Compound	Symmetry	Case	Theory	Remark	Transverse orbital magnetoresistance Δρ/ρ (averaged over three axes, with field times mean free path at 100 T nm) [%]	Transverse orbital magnetoresistance Δρ/ρ (averaged over three axes, with field times mean free path at 1000 T nm) [%]	Longitudinal orbital magnetoresistance Δρ/ρ (averaged over three axes, with field times mean free path at 100 T nm) [%]	Longitudinal orbital magnetoresistance Δρ/ρ (averaged over three axes, with field times mean free path at 1000 T nm) [%]
Au5Sn	R32	r2SCAN structure	r2SCAN + Boltzmann transport with a constant mean free path	not checked against measurements	2.3	52	1.2	31
BaTl2	P6_3/mmc	r2SCAN structure	HSE06 + Boltzmann transport with a constant mean free path	not checked against measurements	7.5	150	2.4	22
LuRuB2	Pnma	r2SCAN structure, axes b < a < c	HSE06 + Boltzmann transport with a constant mean free path	not checked against measurements	1.8	60	0.80	16
Mg3Au	P63/mmc	r2SCAN structure	HSE06 + Boltzmann transport with a constant mean free path	not checked against measurements	1.9	39	0.76	12